Calculated properties

| crystal | space group | theory | energy span from the hole-doping limit to the electron-doping limit [eV] |
|---|---|---|---|
| chalcopyrite AgAlS2 | I-42d, no. 122 | derived from HSE06, and from the study of doping limits (r²SCAN, against HSE06's band edges) | 2.07 |
| Cd2GeSe4 | I-4, no. 82 | derived from HSE06, and from the study of doping limits (r²SCAN+rVV10, against HSE06's band edges) | 1.61 |
| Cu2SiSeS2 | Cmc2_1, no. 36 | derived from HSE06, and from the study of doping limits (r²SCAN, against HSE06's band edges) | 1.62 |
| SbAsSe3 | P2_1/c, no. 14 | derived from HSE06, and from the study of doping limits (r²SCAN+rVV10, against HSE06's band edges) | 1.31 |
| stannite-type CuZn2GaS4 | - | derived from HSE06, and from the study of doping limits (r²SCAN+rVV10, against HSE06's band edges) | 1.42 |
| HgCdSeS | Cc, no. 9 | derived from HSE06, and from the study of doping limits (r²SCAN+rVV10, against HSE06's band edges) | 1.53 |
| NaZn2GaTe4 | I-42m, no. 121 | derived from HSE06, and from the study of doping limits (r²SCAN, against HSE06's band edges) | 0.33 |
| CaV2O6 | C2/m | derived from HSE06, and from the study of doping limits (r²SCAN, against HSE06's band edges) | 2.10 |
| MoN2 | P-6m2 | derived from HSE06, and from the study of doping limits (r²SCAN, against HSE06's band edges) | 3.88 |
| Cu2BeSiTe4 | I-4, no. 82 | derived from HSE06, and from the study of doping limits (r²SCAN, against HSE06's band edges) | 0.71 |
| chalcopyrite CuAlTe2 | - | derived from HSE06+D3, and from the study of doping limits (r²SCAN, against HSE06's band edges) | 1.26 |
| Sr12Al14O33 | I-4 | derived from HSE06, and from the study of doping limits (r²SCAN, against HSE06's band edges) | 2.07 |
| Cd3BeS4 | I-42m | derived from HSE06, and from the study of doping limits (r²SCAN+rVV10, against HSE06's band edges) | 3.03 |
| ZnSnSbAs | Cc | derived from HSE06, and from the study of doping limits (r²SCAN+rVV10, against HSE06's band edges) | 1.00 |
| LaAsTe | Pnma, no. 62 | derived from HSE06, and from the study of doping limits (r²SCAN, against HSE06's band edges) | 1.53 |
| Mg4TiN4 | P-1 | derived from HSE06, and from the study of doping limits (r²SCAN, against HSE06's band edges) | 2.15 |
| ZnBeGe2N4 | I-4, no. 82 | derived from HSE06, and from the study of doping limits (r²SCAN, against HSE06's band edges) | 1.75 |
| MgZn2P2 | P-3m1, no. 164 | derived from HSE06, and from the study of doping limits (r²SCAN, against HSE06's band edges) | 1.39 |
| pyrostilpnite Ag3SbS3 | - | derived from HSE06, and from the study of doping limits (r²SCAN+rVV10, against HSE06's band edges) | 1.16 |
| CdGaSbTe | R3m, no. 160 | derived from HSE06, and from the study of doping limits (r²SCAN+rVV10, against HSE06's band edges) | 1.10 |
| CdIn2GeAs4 | I-42m, no. 121 | derived from HSE06, and from the study of doping limits (r²SCAN+rVV10, against HSE06's band edges) | 0.64 |
| Ba2ZnP2 | Ibam | derived from HSE06, and from the study of doping limits (r²SCAN+rVV10, against HSE06's band edges) | 1.32 |
| InGa3As4 | P-43m, no. 215 | derived from HSE06, and from the study of doping limits (r²SCAN+rVV10, against HSE06's band edges) | 2.28 |
| Cu2Ga2TeSe3 | C2, no. 5 | derived from HSE06, and from the study of doping limits (r²SCAN, against HSE06's band edges) | 1.05 |